| Formula | Symmetry | System | Functional | Result |
|---|---|---|---|---|
| CoIr2W | I4/mmm, No. 139 | - | DFT (PBEsol) | magnetization M 0.34 μB/atom |
| Pb7SSe5Te | R3m, No. 160 | [0001] axis strained uniaxially by +3% | PET-OMat-S (machine-learned potential) | volume 30.6 Å³/atom |